DFT results

Compound; Space group; System; Theory; ΔE_ads(CO) at the HSE06-D4 level [eV]
Ba3Sr2Sn4O13(100) surface; Cmcm; slab: large; the study of adsorption in HSE06+D4 (starting from r2SCAN+rVV10's structures); -0.83
LiScTe2; R-3m; (0001) surface, slab: large; the study of adsorption in HSE06+D4 (starting from r2SCAN+rVV10's structures); -0.39